Calculated properties

formula; symmetry; case; theory; remark; result
gaseous cyclo[C(CH3)(SiCl3)CHCHCHCH]; -; 10 Pa in 100 Pa N2; unimolecular rate theory on PBE0-D3(BJ); "the same calculation in ωB97M-V missed its lab check on main-group rates; faster routes may be missing"; "upper bound on the total one-step unimolecular decomposition rate constant, as log10(k/s⁻¹), at 100 °C -18.7; upper bound on the total one-step unimolecular decomposition rate constant, as log10(k/s⁻¹), at 200 °C -10.4; upper bound on the total one-step unimolecular decomposition rate constant, as log10(k/s⁻¹), at 300 °C -5.0; upper bound on the total one-step unimolecular decomposition rate constant, as log10(k/s⁻¹), at 400 °C -1.3; lower bound on the temperature at which the total one-step unimolecular decomposition rate reaches 0.01 s⁻¹ 380 °C"
amorphous SiO2 with a surface Si-CH3 density of 4.1 nm⁻²; -; etch step (*O)3Si(CH3) + HCl(g) → (*O)2SiCl(CH3) + *OH (HCl breaking the Si-O back bond), scission of the 1.62 Å bond at the Si with starting bonds Si-O 1.62, 1.64, 1.67 Å and Si-C 1.85 Å, in-plane cell area 1.45 nm²; HSE06-D3(BJ)//r2SCAN+rVV10; "may include the release of crowding strain; one patch of a glass that a learned potential made; one site of one small amorphous model"; computed band gap of the thin slab with adsorbed products, including surface states 6.70 eV
aqueous cleavage of the Si-Sb bond of SiH2(OH)-SbH2 (a cluster model of antimony-doped silicon) by F⁻; -; 3 additional explicit H₂O, etchant at 1 mol L⁻¹, associative reaction path; LC-ωPBE-D3(BJ)/SMD//B3LYP-D4; this method missed its lab check; "largest free energy barrier at 25 °C measured from the reactants or any preceding minimum 47.4 kJ mol⁻¹; log10(k_Eyring/s⁻¹) per bond at 25 °C with 1 mol/L etchant 4.5"
bare W(110) slab; -; bis(diethylamino)silane adsorbed, lateral cell area: 1.13 nm²; optB88-vdW//r2SCAN+rVV10; "not checked against measurements; crowded by its periodic images"; molecular adsorption energy (negative if bound) -3.40 eV
gas-phase ligand-exchange reaction RuF5 + BH3 → RuHF4 + BH2F; -; -; r2SCAN-D4//ωB97X-D3(BJ); not checked against measurements; molar reaction enthalpy Δ_rH at T = 298 K -211.9 kJ mol⁻¹
clean (010) face of orthorhombic NiSi (Pnma, shortest axis b); -; F atom (bonded to Si of the surface) of reacted BF3 (split into BF2 (on Si) and F (on Si)), θ = 0.89 nm⁻²; r2SCAN on r2SCAN+rVV10 geometries; "the thin slab distorts; the surface is metastable, as it has a lower form; other products may be lower"; "ground-state QTAIM charge of F -0.87 e; final-state Bader charge of F, including the core-hole charge -0.08 e; extra electrons in the adsorbate's Bader volumes with the core hole relative to the ground state (overestimate of charge transfer) 0.25"
isolated slab with 3 metal-atom layers built from bulk antipolar Pbca Hf0.5Zr0.5O2 in the (011) orientation; -; indexing cell: 10.0 × 5.2 × 5.1 Å, cation order: alternating Hf/Zr planes, adsorbates: none; r2SCAN+rVV10; "not checked against measurements; the film left that phase as it relaxed, and what it became depends on the search"; "avg. O bond length (O CN = 2, lower-E_vac side) 1.97 Å; ⟨q_Bader⟩ of O bound to 2 cations at the lower-E_vac surface -1.26 e; avg. O bond length (O CN = 3, lower-E_vac side) 2.13 Å; ⟨q_Bader⟩ of O bound to 3 cations at the lower-E_vac surface -1.33 e"
reaction (CF3)2C=CH2(g) + e⁻ → CF3C(CF2)CH2⁺(g) + F(g) + 2e⁻; -; parent molecule: hexafluoroisobutene; PBE0-D3(BJ)//ωB97X-D3(BJ); -; 0 K thermochemical limit for the reaction 12.83 eV
gas-phase dissociative electron attachment e⁻ + Et2O → CH3CH2OCH2CH2 + H⁻; -; parent molecule: diethyl ether; PBE0-D3(BJ)//ωB97X-D3(BJ); not checked against measurements; 0 K thermochemical limit for the reaction 3.59 eV
bulk CoCl2 crystal; R-3m; etch reaction CoCl2(s) + 2 HCOOH(g) → Co(HCOO)2(g) + 2 HCl(g); HSE06-D3(BJ)//r2SCAN+rVV10; only r2SCAN+rVV10 has a lab check's verdict; overall reaction energy per removed atom 2.76 eV
bare TiN(100); -; "WCl5 adsorbed on a full inhibitor layer of acetylacetone (enol) (bound by Hacac → C5H7O2* + ½ H2; 3.4 per nm²), 1.78 nm² cell, gas at 10 Pa"; transition-state theory on optB88-vdW//r2SCAN+rVV10; "not checked against measurements; each molecule is taken to wait as the bound ion; the adsorbed precursor is ionized, so this holds only at about one per cell; with estimated vibrations"; base-10 logarithm of the equilibrium fractional coverage of the intact adsorbate at 400 °C, without reactions -1.7
the reaction Ru(C2H5)(CO)* → Ru(C2H5)* + CO* on Ru(10-15); -; -; harmonic transition-state theory on RPBE//rev-vdW-DF2; -; "log10 of the forward rate constant in s⁻¹ at 200 °C 11.8; log10 of the forward rate constant in s⁻¹ at 300 °C 12.0; log10 of the forward rate constant in s⁻¹ at 400 °C 12.1; log10 of the backward rate constant in site⁻¹ s⁻¹ at 300 °C and unit coverages 13.1"
amorphous phase of In-Ga-Zn-O with 5:1:6 cation stoichiometry; -; Zn atom (bonded to 5 O at 1.96 to 2.40 Å), quenched structure 1, no defects; LAK on r2SCAN geometries; "such values missed their lab check; a learned potential made the glass"; ⁶⁷Zn quadrupole coupling C_Q (eQV_zz/h) -17.2 MHz
Al-terminated CsCl-type NiAl(100) with 3.8 Cl atoms per nm², deposited at random and annealed; -; mean of 2 samples, 131 Å² surface cell; PBEsol + Boltzmann transport; the same calculation in r2SCAN missed its lab check on pure metals; "surface diffuseness 1 − p (0 = fully specular) 0.286; resistivity increase due to surface scattering times film thickness, per surface, for thick films 3.28 μΩ cm nm"
gaseous GaMe2(iBu); -; name: isobutyldimethylgallium; r2SCAN-D4//ωB97X-D3(BJ); not checked against measurements; adiabatic ionization energy 7.76 eV
underdense amorphous InGaZnO4 of density 5.53 g/cm³; -; O atom (bonded to 1 Ga and 2 Zn at 1.83 to 1.96 Å), quenched structure 2, no defects; r2SCAN with semicore states; "such values missed their lab check; a learned potential made the glass"; ¹⁷O NMR quadrupolar coupling parameter C_Q 3.06 MHz